| formula | system | method | remark | transition level above valence band of Ge (+2/+1) [eV] | transition level above valence band of Ge (+2/0) [eV] | transition level above valence band of Ge (+1/0) [eV] |
|---|---|---|---|---|---|---|
| O-vacancy defect near the interface between GeO2 and Ge(110) | layer: amorphous GeO2, distance from interface 1: 4.4 Å, bonded atoms: 2 Ge | r²SCAN | one site in one model; one charge is only metastable; the same calculation in HSE06 missed its lab check | -0.12 | -0.71 | -1.30 |